Q: What does GFN1-xTB (tight binding) give for MoSSe (#8) (+1.5% (100) biaxial strain) (remark: doubtful: it relaxed to a cell whose proportions differ from the given one's by over 8%)?
A: The ΔE vs. the undeformed cell is 4.459 meV/atom and the mean in-plane stress (negative in compression) is 2.463 GPa.

Q: What does OFR2 give for Al$_5$CoY (#123) (uniaxially strained by +1% along [100])?
A: The density of states within about 0.2 eV of the Fermi energy is 0.274 states/eV per atom, the ΔE vs. the undeformed cell is 0.884 meV/atom and the uniaxial tensile stress (negative in compression) is 1.933 GPa.

Task: estimate the DFT (PBEsol) result for Al$_4$Ag$_4$S$_5$O$_3$ (#1).
Answer: speed of sound (longitudinal, polycrystalline) 4.420 km/s, transverse elastic wave velocity in the polycrystal 2.006 km/s and Debye temperature from elastic constants 258.5 K

Task: estimate the HSEsol result for Ta$_6$C$_5$ (#12).
Answer: theoretical VBM–CBM gap 0.00 eV

Q: What does PBEsol+DMFT give for FeV$_4$ (#87) (P = 6 GPa)?
A: The theoretical VBM–CBM gap is 0.00 eV.

Task: estimate the r2SCAN+SOC result for Rh$_2$IrRuCa$_4$N$_4$ (#69).
Answer: V/N 15.8 Å³ per atom

Task: estimate the r2SCAN+D3(BJ)-ATM+SOC result for Sr$_2$SbAsH$_2$ (#6).
Answer: energy of mixing ΔE$_{mix}$ (reference states: SrAsH and SrSbH, both in space group P21/m) 20.66 meV/atom

Task: estimate the DFT (PBEsol) result for Ag$_2$La$_2$Ba$_2$SeS$_5$ (#8).
Answer: Hill-averaged shear modulus G$_H$ 23.80 GPa, E$_{Hill}$ 62.14 GPa, ν (Hill average) 0.306, speed of sound (longitudinal, polycrystalline) 3.977 km/s and transverse elastic wave velocity in the polycrystal 2.104 km/s

Q: What does N12 give for In$_5$P$_4$Sb (#119)?
A: The theoretical VBM–CBM gap is 0.23 eV.

Q: What does PBEsol+D3(BJ) give for ZnBeIBr$_3$ (#1) (remark: doubtful: it includes the strain energy of another functional's geometry)?
A: The formation energy is -1.05 eV atom⁻¹.

Q: What does r2SCAN meta-GGA give for Al$_2$BPAs$_2$ (#156) (P = 12 GPa)?
A: The V/N is 17.1 Å³ per atom.

Task: estimate the ωB97X result for cubic Na$_3$SbSe$_4$.
Answer: theoretical VBM–CBM gap 6.71 eV